Simulation summary

With DFT-r2SCAN, we obtain for hexagonal La₇Sc (space group P-6m2) (remark: doubtful: the cell and its end members may not have kept one structure) a ΔE_mix vs. P63/mmc Sc and P63/mmc La of 19.04 meV atom⁻¹.